A complex of the oxygen self-interstitial and the oxygen self-interstitial in alpha-aluminum(III) oxide (charge +1, spin 1/2, about C1 symmetry, nucleus: O with 1 O at 1.33 Å and 2 Al at 1.82 to 2.16 Å, 1.33 Å from the atom with the most spin) was studied in PBEsol on HSE06 geometries, where its ¹⁷O Fermi contact term equals -11.2 MHz, its electron–nuclear dipolar coupling constant T for ¹⁷O (A∥ = A_iso + 2T) equals -43.8 MHz, its ¹⁷O quadrupole coupling constant equals -14.7 MHz and its net spin within the atom's Voronoi cell equals 0.239 electrons.